vdW-DF2 predicts that P(NMe2)3 adsorbed on bare Cu(111) (coverage 1.14 per nm², intact) has a shortest P-Cu bond length between adsorbate and surface of 2.48 Å.